F-substituted TiO2-terminated tetragonal SrTiO3(001), initially bare, with 9.9 O per nm² each swapped for 2 F, surface unit cell of 1.21 nm² by r²SCAN+rVV10 (remark: a rebuilt layer, which a real surface needn't reach; from a provisional projection; the slab may be too thin) → bond-averaged ICOHP before surface treatment for the retained back bonds to oxygen of a raised surface strontium atom binding 5 added F -0.60 eV, ICOHP on the modified surface averaged over the intact backbonds to O neighbors of a raised surface Sr bearing 5 added F -0.15 eV
initially bare rutile SnO2(110), after replacing 4.7 O per nm² by 2 F each, 1.29 nm² cell by r²SCAN+rVV10 (remark: from a provisional projection; sensitive to the slab's thickness) → mean ICOHP of the intact Sn–O back bonds before modification, for surface Sn bonded to 1 F of the added atoms -5.00 eV, average Sn-O back-bond ICOHP after surface modification (unbroken bonds, surface Sn with 1 added F) -4.39 eV